Formula  Space group  Case  Method  Remark  Result
Nb2Mo7W5  Pm  -  SCAN  -  calculated band gap 0.00 eV
AgGa2AsSe2  I-4m2  Zn substituting for Ga, 1 in 10  DFT-HSE06  -  calculated widest gap near the Fermi level 0.852 eV; calculated gap between filled and empty levels 0.000 eV
Cu2Sb2O2SSe  P4mm  -  DFT-r2SCAN  -  calculated band gap 0.32 eV
indium selenide (In5Se6)  C2/m  -  DFT-HSE06  -  density of states within about 0.4 eV of the Fermi level 0.189 states/eV per atom
V9Cu  Cmmm  (010) surface, 4.0 Å film  DFT-r2SCAN  -  density of states within about 0.2 eV of the Fermi level 1.475 states/eV per atom
KNaMg2P2  P4mm  neutral Mg vacancy, 24-atom cell, from the pure elements  MACE-MPA-0+D3(BJ) (machine-learned potential)  -  formation energy 2.97 eV
Sr-Au compound SrAu3  R-3m  (11-20) surface, 11.7 Å thick layer  BLYP  doubtful: it includes the strain energy of another functional's geometry  surface energy 0.34 J/m²
Ir-Sn compound IrSn  P-3m1  Pt(Ir), on 1 of 18 sublattice sites  DFT-r2SCAN  -  substitution energy -0.90 eV